DFT results

clean Rh(111) surface after uptake of 16.1 Br atoms/nm², 0.75 nm² surface cell
functional: r2SCAN+rVV10
remark: a rebuilt layer, which a real surface needn't reach; from a provisional projection; r2SCAN+rVV10's magnetism here may be an artefact
initial-state average ICOHP of the back bonds to Rh left unbroken, for surface Rh that gains 1 added Br neighbours: -1.27 eV
⟨ICOHP⟩ of intact Rh–Rh backbonds, after modification, surface Rh with 1 added Br: -1.26 eV